The (100) surface plane of Rh2In2Sn (space group No. 127) (d_slab = 7.1 Å) was studied in v2-sregTM, where its workfunction equals 4.53 eV.
Within rev-vdW-DF2, LaRuGe3 (space group No. 107) is found to have a density of electronic states g(E) within roughly 0.4 eV on either side of the Fermi level of 0.404 states/eV per atom.
Within PBEsol, a Bi substitutional on Sn (BiSn) in IrSn2 (space group No. 225) (1-in-16 replacement) is found to have an energy of substitution of 0.57 eV.
The (100) surface of CaAuIn (space group Pnma) (10.9 Å film) was studied in PBEsol, where its surface energy σ equals 0.91 J m-2.